Calculated properties

1. WH3Br2 + H2 → WH4Br + HBr (gas-phase protonolysis): collision-limit rate theory on ωB97M-V//ωB97X-D3(BJ) (remark: this method missed its lab check on rates; no saddle was found, and the real rate may be far lower; strong spin-orbit coupling is left out) log10 k∞ at 100 °C (upper limit, k∞ in cm³ molecule⁻¹ s⁻¹) -27.8, log10 k∞ at 200 °C (upper limit, k∞ in cm³ molecule⁻¹ s⁻¹) -23.6, log10 k∞ at 300 °C (upper limit, k∞ in cm³ molecule⁻¹ s⁻¹) -20.8, log10 k∞ at 400 °C (upper limit, k∞ in cm³ molecule⁻¹ s⁻¹) -18.8
2. gaseous GeH2Me, name: dihydrido(methyl)germanium: G0W0@ωB97X-D3(BJ)//ωB97X-D3(BJ) (remark: not checked against measurements) BE of occupied level 1 (levels counted from the highest, degeneracies grouped) 8.3 eV, BE of occupied level 2 (levels counted from the highest, degeneracies grouped) 11.4 eV, BE of occupied level 3 (levels counted from the highest, degeneracies grouped) 11.7 eV, BE of occupied level 4 (levels counted from the highest, degeneracies grouped) 11.9 eV, BE of occupied level 5 (levels counted from the highest, degeneracies grouped) 12.2 eV, BE of occupied level 6 (levels counted from the highest, degeneracies grouped) 14.6 eV
3. wurtzite GaN, (Fe_Ga + V_Ga) complex, net spin moment: 6 μB for charge -2, 5 μB for charge -3, metastable defect configuration for charge -3: DD-r2SCAN (remark: the spin is unsure) (2-/3-) defect level above the top of the valence band 2.50 eV, (2-/3-) defect level below the bottom of the conduction band 1.19 eV
4. wurtzite ZnO (P63mc), Ag on Zn's site next to a vacancy of O, net spin 1 μB at charge +2 and 0 μB at charge +1: DFT (r2SCAN) (remark: one charge would lose its carrier to a band; such energies were too low in their lab check) photon energy of vertical emission on electron capture at charge +2, if radiative 0.92 eV, vertical hole photoionization energy of the defect in charge state +2 0.34 eV